First-principles data

BN (space group F-43m), C on B's site next to C on B's site, charge -1, spin 1/2, about C1 symmetry by r2SCAN on HSE06 geometries (remark: this charge is never the stable one) -> net unpaired spin on all boron atoms combined 0.12 electrons, net unpaired spin on all carbon atoms combined 0.52 electrons, net unpaired spin on all nitrogen atoms combined 0.36 electrons